Simulation summary

Crystal  Symmetry  Case  Theory  Remark  Work function φ [eV]
ScTi3  -  (001) surface slab, ~9 Å thick ({0001} of the parent hexagonal lattice), outermost Sc replaced by Y  r2SCAN  -  3.61
TiRh8(110) slab  #139  d_slab = 11.4 Å  r2SCAN  -  4.80
TiNb2Mo3  Amm2  (010) surface, 4.6 Å film  HSE06  -  4.44
Zr2Ti2N3(001) slab  #12  d_slab = 5.1 Å  r2SCAN  -  3.73
Sr4SnP(101) slab  #123  d_slab = 13.1 Å  HSE12  -  1.99
KIrF6  R-3m  (11-20) surface, 3.8 Å film  LDA  -  6.65
SrMgPd2Ga(100) slab  #119  d_slab = 8.4 Å  HISS+SOC  -  3.57
Hf2AgCu(110) slab  #99  d_slab = 9.4 Å  r2SCAN+SOC  -  4.29
Hf2Ta3(001) slab  #12  d_slab = 14.5 Å  LDA  -  3.62
Y6PdBi2(10-10) slab  #189  d_slab = 14.5 Å  HSE06  -  2.88
Ti5MoCu2(100) slab  #139  d_slab = 4.4 Å  PBEsol  -  4.17
InSn5(010) slab  #65  d_slab = 7.2 Å  PBEsol  -  4.00
Zr2ZnIn  -  (100) film, about 11 Å thick ({110} on the underlying tetragonal axes), with Ga for the outermost In  HSE06  -  3.75
Nb5Mo(110) slab  #123  d_slab = 9.2 Å  HSE06  -  4.60
Hf2TiSe2Te4  -  nanosheet  r2SCAN  -  5.08
Mn2Fe4Co(11-20) slab  #160  d_slab = 4.9 Å  PBEsol  doubtful  4.17
ScNiSn(10-10) slab  #189  d_slab = 18.5 Å  BEEF-vdW  -  3.87
RuCoNiAl  -  (100) surface slab, ca. 7 Å thick, outermost aluminum exchanged for iridium  r2SCAN  doubtful  4.91
Fe3Ge  Fm-3m  (110) surface, 8.0 Å film  HSE06  -  4.50
NiZn2Al6(10-10) slab  #189  d_slab = 11.9 Å  HSE12s  -  4.45
TiPt4  -  (001) surface slab, thickness: approx. 14 Å, indexing: ordered cell  HSE06  -  4.69
Pd2Bi(10-10) slab  #189  d_slab = 13.3 Å  r2SCAN  -  4.37
NbSe5  Cmcm  sheet, 3 layers  rVV10  doubtful  4.52
La4Au2Ag3(11-20) slab  #164  d_slab = 10.2 Å  r2SCAN  -  3.03